Simulation summary

PET-OMAD-S (machine-learned potential) run on gamma-TiAl (remark: doubtful: the cell and its end members may not have kept one structure) finished: energy of mixing from Al and Ti in the Fm-3m structure = -434.1 meV/atom